According to PET-OMat-S (machine-learned potential), ScAlBr5Cl (P1, No. 1) has a volume per atom of 27 Å³/atom. According to r2SCAN, Ca2N (R-3m, No. 166) has an average DOS within approximately ±0.2 eV of the Fermi level of 0.267 states/eV per atom and an average Fermi velocity of 5.173 10⁵ m/s.